DFT results

* orthorhombic Ti8MnGa2 [Immm]: r²SCAN V_zz(Mn) 5.18 ×10²¹ V/m², electric field gradient asymmetry η at the manganese nucleus 0.55, Mn quadrupolar coupling magnitude 41.3 MHz, highest Mn NQR frequency 11.8 MHz, V_zz(Ga) 2.39 ×10²¹ V/m², electric field gradient asymmetry η at the gallium nucleus 0.82
* orthorhombic ZrPd [Cmcm]: r²SCAN V_zz(Zr) 1.94 ×10²¹ V/m², electric field gradient asymmetry η at the zirconium nucleus 0.65, Zr quadrupolar coupling magnitude 8.25 MHz, highest Zr NQR frequency 2.31 MHz
* monoclinic CSO3ClF3 [P21/c]: r²SCAN+rVV10 V_zz(C) -0.36 ×10²¹ V/m², electric field gradient asymmetry η at the carbon nucleus 0.39, V_zz(S) -8.52 ×10²¹ V/m², electric field gradient asymmetry η at the sulfur nucleus 0.61, S quadrupolar coupling magnitude 14.3 MHz, highest S NQR frequency 7.58 MHz
* tetragonal Rb2CuPdF6 [I4/mmm]: r²SCAN+U V_zz(Rb) 1.11 ×10²¹ V/m², electric field gradient asymmetry η at the rubidium nucleus 0.00, Rb quadrupolar coupling magnitude 3.58 MHz, highest Rb NQR frequency 1.79 MHz, V_zz(Cu) -22.9 ×10²¹ V/m², electric field gradient asymmetry η at the copper nucleus 0.00
* hexagonal TiCuZn [P-6m2]: r²SCAN V_zz(Ti) -1.17 ×10²¹ V/m², electric field gradient asymmetry η at the titanium nucleus 0.00, Ti quadrupolar coupling magnitude 6.98 MHz, highest Ti NQR frequency 1.50 MHz, V_zz(Cu) 2.19 ×10²¹ V/m², electric field gradient asymmetry η at the copper nucleus 0.00
* tetragonal MgPdAu2 [P4/mmm]: r²SCAN V_zz(Mg) 0.34 ×10²¹ V/m², electric field gradient asymmetry η at the magnesium nucleus 0.00, Mg quadrupolar coupling magnitude 1.64 MHz, highest Mg NQR frequency 0.493 MHz, V_zz(Pd) -4.83 ×10²¹ V/m², electric field gradient asymmetry η at the palladium nucleus 0.00
* monoclinic MgPd3B [C2]: r²SCAN V_zz(B) 0.62 ×10²¹ V/m², electric field gradient asymmetry η at the boron nucleus 0.76, B quadrupolar coupling magnitude 0.606 MHz, highest B NQR frequency 0.331 MHz
* hexagonal Tl3LaTe2O9 [P63/mmc]: r²SCAN V_zz(La) 2.66 ×10²¹ V/m², electric field gradient asymmetry η at the lanthanum nucleus 0.00, La quadrupolar coupling magnitude 13.2 MHz, highest La NQR frequency 2.83 MHz, V_zz(Te) 2.78 ×10²¹ V/m², electric field gradient asymmetry η at the tellurium nucleus 0.00